First-principles data

wurtzite gallium mononitride (P63mc), W_Ga, charge +2, spin 1/2, about Cs symmetry, nucleus: Ga with 4 N at 1.91 to 2.06 Å, 3.2 Å from the atom with the most spin, mean of 2 alike; PBEsol on HSE06 geometries; ⁶⁹Ga quadrupolar coupling constant CQ 35.8 MHz; net spin within the atom's Voronoi cell 0.005 electrons